crystal; symmetry; system; functional; remark; maximum zone-center phonon frequency (no LO-TO splitting) [cm^-1]
InAlO3; R3m; at 3 GPa; PBEsol; without LO-TO splitting; 662